RbPaSeS₂ (No. 123) | r²SCAN+rVV10 | mean Rb Bader volume 28.9 Å³ | mean Pa Bader volume 18.9 Å³ | mean Se Bader volume 36.9 Å³ | mean S Bader volume 32.8 Å³
V₅RhPd₄ (No. 123) | r2SCAN meta-GGA | mean V Bader volume 10.7 Å³ | mean Rh Bader volume 17.1 Å³ | mean Pd Bader volume 17.6 Å³
Sr₂Pt₂Sn (No. 71) | r2SCAN meta-GGA | mean Sr Bader volume 19.2 Å³ | mean Pt Bader volume 28.9 Å³ | mean Sn Bader volume 29.2 Å³
calcium titanate-type MgAl₂O₄ | r2SCAN meta-GGA | mean Mg Bader volume 4.6 Å³ | mean Al Bader volume 3.1 Å³ | mean O Bader volume 12.2 Å³
Na₂ZrGe₂O₇ (No. 2) | r2SCAN meta-GGA | mean Na Bader volume 8.9 Å³ | mean Zr Bader volume 10.1 Å³ | mean Ge Bader volume 8.0 Å³ | mean O Bader volume 16.6 Å³
NaPd3Sn2 (P6mm) | r2SCAN meta-GGA | mean Na Bader volume 10.0 Å³ | mean Pd Bader volume 22.2 Å³ | mean Sn Bader volume 22.9 Å³
CrTaNbO₆ (No. 102) | r²SCAN+U | mean Cr Bader volume 7.8 Å³ | mean Ta Bader volume 9.2 Å³ | mean Nb Bader volume 10.0 Å³ | mean O Bader volume 12.3 Å³
Fr₂Ag₂TiS₄ (No. 132) | r²SCAN+rVV10 | mean Fr Bader volume 39.1 Å³ | mean Ag Bader volume 21.9 Å³ | mean Ti Bader volume 9.8 Å³ | mean S Bader volume 30.2 Å³